First-principles data

According to r2SCAN+rVV10, CH6CaN2O10Re2 (#2) has a formation energy of -1.45 eV per atom.